Computed values

With r²SCAN, we obtain for SrCuO2 (Cmcm) an elastic modulus (E) of 125 GPa.